First-principles data

Li₃CoCr₃O₈ (R3̄m) by r2SCAN+U => magnetic moment 0.00 μB per atom
HfCo₆Ga₆ (Immm) by DFT-r2SCAN => magnetic moment 0.00 μB per atom
TiMnNiGa (F4̄3m) by DFT-r2SCAN => magnetic moment 0.00 μB per atom
CuTiVS₄ (Pmma) by DFT-r2SCAN => magnetic moment 0.28 μB per atom